{"formula": "Li2AuAlAs2", "sg": "R3m", "case": "(11-20) surface, 4.3 Å film", "xc": "GGA-PBEsol", "average nearest-neighbor distance ⟨dNN⟩ [Å]": 2.503, "film thickness t from the outermost nuclear positions [Å]": 3.455, "min. internuclear distance [Å]": 2.442}